Computed values

According to ωB97X-D3(BJ), the gas-phase ligand exchange AlH(CH3)2 + AlH(CH3)2 → AlH2(CH3) + Al(CH3)3 has a Al-H distance (new bond in the first product) of 1.59 Å, a Al-H Mayer bond order (new bond in the first product) of 0.95, a Hirshfeld charge on the Al in the first product of 0.52 e, a Al-C distance (new bond in the second product) of 1.96 Å, a Al-C Mayer bond order (new bond in the second product) of 1.05 and a Hirshfeld charge on the Al in the second product of 0.59 e.

According to B2GP-PLYP-D3(BJ)//ωB97X-D3(BJ), the gas-phase dissociative ionization e⁻ + nHexNH2 → CH3CH2CH2CH2CH2⁺ (rearranged) + CH2NH2 + 2 e⁻ (parent molecule: hexylamine) (remark: this method's mean absolute error is over its lab check's limit) has a thermochemical threshold energy at 0 K of 10.26 eV.

At the r2SCAN level, a free-standing 0.47 nm thick (110) film of Nb in Im-3m (2 atomic layers, 300 K, current along [1-1-1]) (remark: not checked against measurements) shows a ballistic conductance per width of 10.1 G₀/nm, a ballistic conductance per cross-sectional area of 1.67 ×10¹⁵ S/m², a ratio to the bulk's ballistic conductance per area of 0.903 and a ratio to the bulk's conductivity (at the same constant relaxation time) of 0.801.

According to rev-vdW-DF2, *IrF6 + *AlCl3 → *IrF5 + *AlCl3F on the mixed Al/Ir-terminated IrAl(110) surface (remark: this method puts whole depositions too far uphill; the surface itself rearranges) has a reaction energy (each species adsorbed separately) of -2.39 eV.